DFT results

| crystal | symmetry | case | theory | remark | result |
|---|---|---|---|---|---|
| zinc carbodiimide | I-42d, tetragonal | nitrogen vacancy defect | r2SCAN with HSE06 band edges | - | unpaired-electron count n_unp at a net charge of +1 0.00; unpaired-electron count n_unp at a net charge of 0 1; unpaired-electron count n_unp at a net charge of -1 0.00; unpaired-electron count n_unp at a net charge of -2 1 |
| Zr3InC(010) | Cmcm, orthorhombic | terminated by a half-occupied layer of In over 2 Zr | r2SCAN | - | out-of-plane displacement of outer indium atoms (positive away from the slab centre) -0.09 Å |
| Ca5Sn2As6(110) | Pbam, orthorhombic | terminated by Ca over As, Ca and SnAs2, from the bulk band edges | HSE06 | - | CBM depth below vacuum 1.52 eV |
| Hf0.875Sn0.125O2 | P21/c | random alloy | r2SCAN | - | V/N 11.6 Å3/atom |
| bixbyite diindium trioxide | Ia-3, cubic | oxygen self-interstitial | DD-RSH-CAM | - | E_ZPL (hole capture, initial charge 0) 1.87 eV; E_rel (h⁺ capture at q = 0) 1.45 eV; avg. phonon energy (h⁺ capture at q = 0) 68 meV; HR factor S, lower limit (h⁺ capture, charge state 0) 21.3; crossing-point barrier for nonradiative multiphonon hole capture by the center in charge state 0 0.03 eV |
| Ni2VAl | Fm-3m | (110) surface, ending in Ni2VAl over Ni2VAl | r2SCAN | - | surface energy σ 2.11 J/m^2 |
| m-hafnium(IV) oxide | - | defect pair of a substitutional nitrogen impurity at the oxygen site and interstitial hydrogen | r2SCAN | the host may rearrange around N_O–H_i(+6); N_O–H_i(+6) may not be converged; the host may rearrange around N_O–H_i(+5); N_O–H_i(+5) may not be converged | E(5+/6+) - E_VBM -0.40 eV |
| BaSr3Bi2O(107) | I4mm, tetragonal | terminated by Bi over Sr (out of SrO) and Sr, from the bulk band edges | r2SCAN+rVV10 | - | CBM depth below vacuum 2.98 eV |
| Y2Mo3O12 | P-421m | interstitial H | r2SCAN with HSE06 band edges | further charges may be stable | E_ZPL (hole capture, initial charge 0) 3.32 eV; E_rel (h⁺ capture at q = 0) 1.27 eV; avg. phonon energy (h⁺ capture at q = 0) 82 meV; crossing-point barrier for nonradiative multiphonon hole capture by the center in charge state 0 0.83 eV; peak photon energy emitted if hole capture by the 0 charge state is radiative 2.05 eV; full width at half maximum of the emission band at room temperature for hole capture at charge 0 0.79 eV |
| SrPd2Si2(101) | I4/mmm, tetragonal | terminated by Sr over Pd | r2SCAN | - | work function φ 1.87 eV |
| CdAlSbTe | R3m, rhombohedral | substitutional fluorine impurity at the tellurium site | r2SCAN+rVV10 with HSE06 band edges | - | E_ZPL (hole capture, initial charge 0) 1.02 eV; E_rel (h⁺ capture at q = 0) 0.75 eV; avg. phonon energy (h⁺ capture at q = 0) 10 meV; HR factor S, lower limit (h⁺ capture, charge state 0) 71.4; crossing-point barrier for nonradiative multiphonon hole capture by the center in charge state 0 0.02 eV |
| Co5Al6(001) | Immm, orthorhombic | terminated by Co over CoAl2 | r2SCAN | - | on-site magnetic moment μ of the outermost Co atoms 0.99 Bohr magnetons |